DFT results

crystal, symmetry, lab value, theory, remark, ΔEf [eV/atom]
CdO, P63mc, "CdO (monteponite, Fm-3m): formation enthalpy -61.7 kcal/mol, or -1.34 eV/atom (298 K)", MACE-MPA-0 (machine-learned potential), -, -1.1
Fe9Co2Mn, P4/mmm, -, PBEsol, -, 0.0
Y2Au2In, P4/mbm, -, PBEsol, -, -0.8
SrMg4O5, C2/m, -, BEEF-vdW, doubtful: it includes the strain energy of another functional's geometry, -2.7
Ta6GaSi, P-6m2, -, TM, -, -0.1
CdBi2O6, P-31m, -, r2SCAN, -, -1.0
Na4NiO4, C2/m, -, PBEsol, -, -1.2
TmIn3, Pm-3m, -, SevenNet-l3i5 (machine-learned potential), -, -0.4
Ga3AlNAs3, R3m, -, PBEsol, -, -0.2
MnPtNiGa, F-43m, -, PET-OMat-S (machine-learned potential), -, -0.4
Ti4CuTe8, F-43m, -, HSE06, -, -0.7
Li2PbSi, F-43m, -, PBEsol, -, 0.0
C6H2Br4, P21/c, -, mBEEF, doubtful: it includes the strain energy of another functional's geometry, 0.0
Cd2Mg3Te5, I-4m2, -, PBEsol, -, -0.6
PbMgZn2Te4, P3m1, -, HSE06, -, -0.6
CaCuSb, P63/mmc, -, PET-MAD-S 1.6 (machine-learned potential), -, -0.8
CaTl2I4, C2/m, -, PET-MAD-S 1.6 (machine-learned potential), -, -1.4
Cu2HgGeS2Se2, Fmm2, -, PBEsol+D3(BJ), doubtful: it includes the strain energy of another functional's geometry, -0.3
SnGe3S4, R-3m, -, SevenNet-0 (machine-learned potential), -, -0.2
In2Al3PAs4, Imm2, -, r2SCAN+D3(BJ), doubtful: it includes the strain energy of another functional's geometry, -0.5
ZrTl6, Fm-3m, -, PBEsol, -, 0.1
TaWMo2Se8, P-6m2, -, r2SCAN, doubtful: it includes the strain energy of another functional's geometry, -0.7
Pb2Cd2SSe3, R3m, -, r2SCAN, -, -0.6
C7H4Cl2O, P21, -, LDA, doubtful: it includes the strain energy of another functional's geometry, -0.2
Ir5Pt3, I-4m2, -, PBEsol, -, 0.1
Ag5Al7, Amm2, -, MACE-MPA-0 (machine-learned potential), -, 0.0
Fe3AlB4, Pmmm, -, LDA, doubtful: it includes the strain energy of another functional's geometry, -0.4
BaSr4Ca, Amm2, -, optB88-vdW, -, 0.0
Sc2InSe, R3m, -, RPA@r2SCAN, -, -1.0
Rh3Li2, R-3m, -, r2SCAN, -, 0.0
Al7P2As3Sb2, Cm, -, vdW-DF2, doubtful: it includes the strain energy of another functional's geometry, -0.6
MgZr2ScRu2, I4/mmm, -, PBEsol, -, -0.4